melilite Sr2CoGe2O7
functional: r²SCAN+U
average Bader charge of Sr: 1.67 e
average Bader charge of Co: 1.36 e
average Bader charge of Ge: 2.39 e
average Bader charge of O: -1.35 e

Ca7SnN6 in #72
functional: DFT (r2SCAN)
average Bader charge of Ca: 1.41 e
average Bader charge of Sn: 1.69 e
average Bader charge of N: -1.93 e